{"compound": "Ge3Pt6Si", "space_group": "C2/m", "method": "RPBE", "remark": "doubtful: it includes the strain energy of another functional's geometry", "ΔE_f [eV atom⁻¹]": -0.45}
{"compound": "CaCdS2O8", "space_group": "Amm2", "method": "revPBE+D3(BJ)", "remark": "doubtful: it includes the strain energy of another functional's geometry", "ΔE_f [eV atom⁻¹]": -1.81}
{"compound": "polar orthorhombic HfO2 (100) surface", "space_group": "Pca21", "system": "thickness t = 5.2 Å", "method": "PET-MAD-S 1.6 (machine-learned potential)", "γ_surf [J/m²]": 1.41}
{"compound": "GaN", "system": "(110)-cut slab, approximately 8 Å thick, with B on the outermost Ga sites", "method": "WC", "EA [eV]": 5.07}
{"compound": "MoO6W", "space_group": "P4/nmm", "system": "vanadium-on-W substitution, 1 out of 4", "method": "PBEsol", "lattice parameter a [Å]": 5.277, "unit-cell edge length c [Å]": 7.965, "mean distance between the dopant and its 5 nearest neighbours [Å]": 1.837, "ΔV/V (per-atom volumes) [%]": -0.596}
{"compound": "Tl3Cl2I", "space_group": "P-6m2", "system": "(11-20) surface, 9.2 Å film", "method": "PBE", "ionization potential [eV]": 5.31}
{"compound": "MoSSe", "space_group": "Cm", "system": "2D sheet, 1-layer-thick film", "method": "r2SCAN+rVV10", "energy of cleavage [J/m²]": 0.35}
{"compound": "ZrGeTe4", "space_group": "Cmc21", "system": "(110) surface, 11.5 Å film", "method": "PBE", "avg. NN distance r_NN [Å]": 2.751, "distance between the top and bottom atomic planes of the slab [Å]": 11.46, "shortest interatomic distance d_min [Å]": 2.588}
{"compound": "Ga4AlAs5", "space_group": "Cm", "system": "(010) surface, 4.0 Å film", "method": "r2SCAN", "remark": "doubtful: it includes the strain energy of another functional's geometry", "γ_surf [J/m²]": 0.60}
{"compound": "quartz-type GeO2 (0001) surface", "system": "thickness t = 11.4 Å", "method": "SCAN", "remark": "doubtful: it includes the strain energy of another functional's geometry", "γ_surf [J/m²]": 0.71}
{"compound": "HfN5Ti4", "space_group": "C2/m", "system": "S-on-N substitution (next to 1 Hf and 5 Ti), 1 out of 15", "method": "PBEsol", "lattice parameter a [Å]": 10.16, "unit-cell parameter b [Å]": 3.059, "unit-cell edge length c [Å]": 7.500, "mean distance between the dopant and its 6 nearest neighbours [Å]": 2.350, "ΔV/V (per-atom volumes) [%]": 3.705}
{"compound": "Cd3HgMg2Te6", "space_group": "C2", "method": "r2SCAN", "volume [Å³ per atom]": 34.8}
{"compound": "alpha-O5V2", "system": "Sn-on-vanadium substitution, 25% Sn doping", "method": "r2SCAN", "net μ_spin per cell [Bohr magnetons]": 1, "largest atomic spin magnetic moment [Bohr magnetons]": 0.459}
{"compound": "AuBi2", "system": "(111)-cut slab, approximately 8 Å thick, with Ag on the outermost Bi sites", "method": "PBE", "vacuum work function [eV]": 4.54}
{"compound": "Zn3S2Se", "space_group": "Imm2", "system": "(100) surface, 3.9 Å film", "method": "PBEsol", "calculated E_g^dir [eV]": 2.695}
{"compound": "AuRb (110) surface", "space_group": "Pm-3m", "system": "thickness t = 17.8 Å", "method": "RPBE", "remark": "doubtful: it includes the strain energy of another functional's geometry", "γ_surf [J/m²]": 0.09}
{"compound": "GaN3Sc2", "space_group": "I4/mmm", "method": "MACE-MPA-0 (machine-learned potential)", "volume [Å³ per atom]": 11.1}
{"compound": "ClNi3PSn2", "space_group": "R3m", "system": "neutral vacancy on the Cl sublattice, supercell size: 28 atoms, reference: pure elements", "method": "PBE", "energy of formation [eV]": 1.25}
{"compound": "BeSe2Zn", "space_group": "I-42d", "system": "Au-on-Zn substitution, 1 out of 8", "method": "PBE", "calculated width of the largest electronic gap close to E_F [eV]": 1.903, "calculated HOMO-LUMO energy gap ΔE_HL [eV]": 0.000}
{"compound": "Al5Mo", "space_group": "P6322", "method": "r2SCAN", "DOS within ~0.4 eV of E_F [states/eV per atom]": 0.175}
{"compound": "TaNbN2", "space_group": "Pmm2", "system": "Se substituting for N (site 2 of 4), 1 in 12", "method": "PBE", "DOS within ~0.4 eV of E_F [states/eV per atom]": 0.117}
{"compound": "SSb4Sc4Se8Te3", "system": "2D sheet", "method": "PBEsol", "remark": "doubtful", "ionization potential [eV]": 4.79}
{"compound": "Al3GaN4", "space_group": "P-42m", "system": "Pb-on-Ga substitution, doped at 1 in 4, biaxially strained by -3% in the (001) plane", "method": "PBE", "remark": "doubtful: it includes the strain energy of another functional's geometry", "substitutional energy [eV]": 5.01}
{"compound": "SrSnS3", "space_group": "Pnma", "system": "(010) surface, 7.7 Å film", "method": "PBEsol", "EA [eV]": 4.42}
{"compound": "LaO4Ta (010) surface", "space_group": "Cmc21", "system": "thickness t = 14.7 Å", "method": "PBE", "remark": "doubtful: it includes the strain energy of another functional's geometry", "γ_surf [J/m²]": 0.77}
{"compound": "cubic CoGe (001) surface", "system": "thickness t = 9.1 Å", "method": "PBEsol", "avg. NN distance r_NN [Å]": 2.342, "distance between the top and bottom atomic planes of the slab [Å]": 7.753, "shortest interatomic distance d_min [Å]": 2.299}
{"compound": "face-centered cubic Co (110) surface", "system": "thickness t = 7.5 Å", "expt.": "Co (Fm-3m): mean surface energy 2.282 J/m² (high temperature, near melting point)", "method": "PBE", "γ_surf [J/m²]": 2.43}
{"compound": "Hg3Mg3S5Se", "space_group": "P31m", "method": "r2SCAN", "calculated E_g [eV]": 1.07}
{"compound": "CLiNaO3", "space_group": "C2/m", "method": "PBE", "remark": "doubtful", "hole eff. mass (directional harmonic avg.) [m₀]": 2.552}
{"compound": "Cd2SSe", "space_group": "R3m", "system": "neutral S-on-Se antisite (site 2 of 2), 32-atom cell", "method": "optB88-vdW", "calculated width of the largest electronic gap close to E_F [eV]": 0.565, "calculated HOMO-LUMO energy gap ΔE_HL [eV]": 0.565}
{"compound": "CoNiPt", "space_group": "P4/nmm", "method": "PBEsol", "lattice parameter a [Å]": 2.630, "unit-cell edge length c [Å]": 10.49, "crystallographic density D_x [g/cm³]": 14.31, "avg. NN distance r_NN [Å]": 2.491, "shortest interatomic distance d_min [Å]": 2.421}
{"compound": "Fe2MnNi4Pt", "space_group": "Pmm2", "method": "PBEsol", "DOS within ~0.4 eV of E_F [states/eV per atom]": 1.049, "spin polarization around the Fermi energy [%]": -26.44, "largest atomic spin magnetic moment [Bohr magnetons]": 3.045}